Calculated properties

crystal, space group, system, theory, calculated band gap [eV]
cubic MnNi₃S₄, "P4̄3m, cubic", -1.5% equibiaxial strain in (110), r2SCAN, 0.00